{"compound": "Cu2HfTe3", "space_group": "No. 12", "method": "HSE06", "computed electronic band gap [eV]": 0.55}
{"compound": "ScTiFe2Co2", "space_group": "No. 44", "method": "PBE", "density ρ [g cm⁻³]": 6.71, "signed distance to the hull of all other phases (positive above) [meV/atom]": 25, "cohesive energy per atom [eV per atom]": 5.18, "D(E_F) [per eV per atom]": 0.89}